First-principles data

Formula, Space group, Case, Theory, Bader charge of Pt (at the transition state) [e], Magnetic moment of Pt (at the transition state) [μB], Relaxation volume (at the transition state) [Å³], Shortest Pt-Al distance (at the transition state) [Å], Shortest Pt-Rh distance (at the transition state) [Å]
RhAl, "Pm-3m, no. 221", "platinum diffusion by exchange with a vacancy, substitutional on the Rh site, paired with V_Rh", r²SCAN, -2.56, 0, 4.5, 2.57, 2.95